PET-MAD-S 1.6 (machine-learned potential) run on strontium palladium ruthenium germanide (SrPdRuGe2) (I-4m2) (remark: without LO-TO splitting) finished: top zone-centre optical mode = 250 1/cm
PBEsol+DMFT run on barium niobium oxide (Ba2Nb5O9) (P4/mmm) finished: largest long-lived d-shell local moment in the paramagnetic state = 0.160 μ_B, max. instantaneous d moment = 1.552 μ_B
r2SCAN run on CsPbCl2Br (Cmmm), Au_Pb, 1 in every 6 substituted finished: lattice parameter a = 10.82 Å, unit-cell parameter b = 10.86 Å, lattice parameter c = 6.082 Å, average bond length at the dopant site (6 nearest neighbors) = 2.722 Å, lattice volume change on a per-atom basis = -3.075 %
PBEsol run on Ti2TaZn6 intermetallic (P6/mmm), Au_Zn, 1 in every 18 substituted finished: electronic density of states near the Fermi level (within about 0.4 eV) = 0.688 states/eV per atom